BEEF-vdW predicts that SrCa3Cu (space group Pm-3m, #221) has a shear modulus (VRH average) of 11.71 GPa, an isotropic Young's modulus in the Voigt–Reuss–Hill (VRH) scheme of 29.15 GPa, an elastic stiffness coefficient c11 of 38.88 GPa, an elastic stiffness coefficient c12 of 9.11 GPa, an elastic stiffness coefficient c44 of 9.96 GPa and an isotropic Poisson ratio (VRH) of 0.245.